amorphous multicomponent oxide with In, Ga and Zn cations in a mole ratio of 1:3:6, O atom (bonded to 1 Ga and 2 Zn; 3.47 Å from the defect) at an O vacancy holding one H (charge -1; as H on metal; the missing O was bonded to 2 Ga and 2 Zn; nearest metals Ga at 1.3 Å, Zn at 1.8 Å, Zn at 2.0 Å, Zn at 3.1 Å and Ga at 3.6 Å) by r2SCAN (remark: such values missed their lab check; a learned potential made the glass; metals trap two of the electrons, and in HSE06 such forms are almost never as stable as charge +1; includes a lasting rearrangement of the glass; the sign means little, as η is near 1) => ¹⁷O quadrupolar coupling constant C_Q 3.85 MHz, quadrupolar asymmetry parameter ηQ 0.90
4H-SiC (space group P6₃mc) in which In replaces 2.08% of the C atoms (1.0×10²¹ cm⁻³), ordered array of neutral impurities on hexagonal (h) sites, 4 nearest-neighbor Si, pure host's r2SCAN lattice, local symmetry 3m, spin-orbit coupling neglected by r2SCAN (remark: not checked against measurements; another form is close in energy, and other methods may prefer it) => band velocity relative to the undoped band's (corrected for the array's band folding, valence band, at the level that one hole per dopant would reach) 0.82, Bloch character retained by the unfolded valence band at the energy to which one hole per dopant would empty it 77 %, share of the band on In (valence band, at the level that one hole per dopant would reach) 0.8 %, share of the band on the replaced atom before doping (valence band, at the level that one hole per dopant would reach) 1.6 %
single Cl-for-Si substitution 3.3 Å under the mixed Ni–Si termination of NiSi(010), crystal axes b, a, c in order of increasing length by r2SCAN+rVV10 on rescaled rev-vdW-DF2 geometries (remark: the same calculation in rev-vdW-DF2 missed its lab check on pure metals) => formation energy of substitutional Cl on the Si site relative to HCl(g) − 1/2 H₂(g) and Si(s) 3.25 eV, seg. energy (ref. like site at depth 5.0 Å, negative favors this site) 0.01 eV
appearance of F⁺ from gaseous IrFCl₂ under electron impact (co-products: IrCl₂ + 2 e⁻) by B2GP-PLYP-D3(BJ)//ωB97X-D3(BJ) (remark: not checked against measurements) => reaction threshold energy from thermochemistry at 0 K 20.55 eV